Calculated properties

| Compound | Symmetry | Method | Electronic permittivity by r2SCAN |
|---|---|---|---|
| hexagonal I2Mo3S6 | #189 | r2SCAN | 8.11 |
| wolframite-type scandium orthotantalate | - | r2SCAN | 4.66 |
| ScF3 | Pnma | r2SCAN | 2.81 |
| orthorhombic AlBO4Sr | #56 | r2SCAN | 2.68 |
| BaBr2·2H2O | C2/c | r2SCAN | 3.01 |
| tetragonal yttrium oxide bromide | #129 | r2SCAN | 3.89 |
| Na2SO4 | Cmcm | r2SCAN | 2.22 |
| cubic Cl4Cs3Tl | #229 | r2SCAN | 3.25 |
| monoclinic ClMoS3 | #5 | r2SCAN | 9.85 |
| BaP3 | C2/m | r2SCAN | 8.85 |
| orthorhombic CsF3Li2 | #36 | r2SCAN | 2.20 |
| AgAlO2 | Pna21 | r2SCAN | 3.86 |
| orthorhombic potassium magnesium trichloride | - | r2SCAN | 2.69 |
| cubic barium aluminum niobate | #225 | r2SCAN | 4.53 |
| monoclinic AlGaO3 | - | r2SCAN | 3.35 |
| BiBrCl6 | C2 | r2SCAN | 3.78 |
| TaS2Cl2 | P-1 | r2SCAN | 4.84 |
| orthorhombic H2O4RbV | #43 | r2SCAN | 2.54 |
| RbKI2 | Fm-3m | r2SCAN | 3.11 |
| LuOI | P4/nmm | r2SCAN | 4.52 |
| ThNI | P4/nmm | r2SCAN | 5.58 |
| Ba2YTaO6 | Fm-3m | r2SCAN | 4.26 |
| monoclinic BiBrCl5Tl | #12 | r2SCAN | 4.94 |
| NaSiBO4 | I-4 | r2SCAN | 2.46 |